Calculations on C in place of one Al atom 2.1 Å below the Al/Ru-terminated RuAl(110) surface (C relaxes off the site) with RPBE on rescaled rev-vdW-DF2 geometries (remark: the same calculation in rev-vdW-DF2 missed its lab check on pure metals; metastable, as a structure with a displaced host atom lies lower) yield a C-on-Al formation energy E_form (chemical potentials: gas-phase CH4 − 2 H2 for C, elemental solid for Al) of 4.85 eV and an energy of segregation from the corresponding site 4.2 Å deep to this site (negative if favorable) of -0.20 eV.

With RPBE on rescaled rev-vdW-DF2 geometries, we obtain for substitutional Zn at the Ta site 0.8 Å below the Si-terminated TaSi2(10-12) surface (Zn relaxes off the site) (remark: the same calculation in rev-vdW-DF2 missed its lab check on pure metals) a substitution energy of Zn for Ta relative to bulk Zn and bulk Ta of 1.59 eV and an energy of segregation from the corresponding site 4.2 Å deep to this site (negative if favorable) of -2.01 eV.

Calculations on Ta-substituted IrSi(011) (Si-terminated, one Si → Ta, site depth 1.5 Å) (axes b < a < c) with RPBE on rescaled rev-vdW-DF2 geometries (remark: the same calculation in rev-vdW-DF2 missed its lab check on pure metals; a whole plane shifted sideways, so it may depend on the slab's size) yield a substitution energy of Ta for Si relative to bulk Ta and bulk Si of 1.00 eV.

With RPBE on r2SCAN geometries, we obtain for Ti on Ta's site in amorphous TaN (mean over sites) (remark: not checked against measurements; a learned potential made the glass) an energy of substitution with Ti and Ta chemical potentials taken from the bulk elements of -1.13 eV.

With BEEF-vdW on rescaled rev-vdW-DF2 geometries, we obtain for substitutional S at the Mo site 1.5 Å below the Si-terminated Mo3Si(110) surface (S relaxes off the site) (remark: the same calculation in rev-vdW-DF2 missed its lab check on pure metals) an incorporation energy of S in place of Mo (vs. gaseous H2S less H2 for S, crystalline Mo for the removed atom) of 0.66 eV and an energy of segregation from the corresponding site 4.1 Å deep to this site (negative if favorable) of -1.24 eV.

With rev-vdW-DF2, we obtain for Rh in place of one Si atom in the top plane of the Si-terminated tetragonal MoSi2(112) surface (Rh relaxes off the site) (remark: this method missed its lab check on pure metals) a substitution energy of Rh for Si relative to bulk Rh and bulk Si of 0.75 eV and an energy of segregation from the corresponding site 4.4 Å deep to this site (negative if favorable) of -1.59 eV.

Calculations on the Rh(111) slab with a single H-for-Rh substitution at 4.3 Å depth (H sits at the side of the vacancy, whose formation is included) with rev-vdW-DF2 (remark: this method missed its lab check on pure metals) yield a substitution energy (H taken from gaseous ½ H2, Rh returned to solid Rh) of 1.96 eV.

With rev-vdW-DF2, we obtain for P in place of one Ir atom in the top plane of the Ir(111) surface (remark: this method missed its lab check on pure metals) a substitution energy of P for Ir (P referenced to gas-phase PH3 minus 3/2 H2, Ir to solid Ir) of -0.52 eV and an energy of segregation from the corresponding site 4.4 Å deep to this site (negative if favorable) of -1.56 eV.

Calculations on silver in place of an tantalum atom in amorphous Cu50Ta50 (mean over sites) with DFT-r2SCAN (remark: not checked against measurements; a learned potential made the glass; only 2 sites gave a value) yield an energy of substitution with Ag and Ta chemical potentials taken from the bulk elements of 1.02 eV.

Calculations on the IrAl(110) slab with one Mg atom substituted at the Ir site 2.3 Å below its Al/Ir-terminated surface with r2SCAN+rVV10 on rescaled rev-vdW-DF2 geometries (remark: the same calculation in rev-vdW-DF2 missed its lab check on pure metals) yield a substitution energy of Mg for Ir relative to bulk Mg and bulk Ir of 1.32 eV and an energy of segregation from the corresponding site 4.4 Å deep to this site (negative if favorable) of -0.72 eV.

With RPBE on rescaled rev-vdW-DF2 geometries, we obtain for substitutional C on the Si site 0.6 Å below the Ni-terminated δ-Ni2Si(100) surface (axes b < a < c) (remark: the same calculation in rev-vdW-DF2 missed its lab check on pure metals; the clean slab may be magnetic) a C-on-Si formation energy E_form (chemical potentials: gas-phase CH4 − 2 H2 for C, elemental solid for Si) of 3.98 eV.

With RPBE on r2SCAN geometries, we obtain for magnesium in place of an ruthenium atom in amorphous Ru50Ta50 (mean over sites) (remark: not checked against measurements; a learned potential made the glass; only 2 sites gave a value) an energy of substitution with Mg and Ru chemical potentials taken from the bulk elements of 0.99 eV.